Simulation summary

[r²SCAN on r²SCAN+rVV10 geometries] clean (110) surface of molybdenum, surface Mo atom (bonded to 10 Mo, and to In of the adsorbate; level with the adsorbate-free surface's top heavy atom; one of 3 alike) beside reacted InCl3 (split into In (on Mo) and 3 × Cl (on Mo)), areal coverage of 0.89 per square nanometer (remark: other products may be lower): Bader charge on Mo in the ground state = -0.09 e, atoms-in-molecules (AIM) charge on Mo with the core vacancy present and its charge counted = -0.54 e, peak-to-peak variation of the initial-state molybdenum 3d5/2 shift among like atoms = 0.16 eV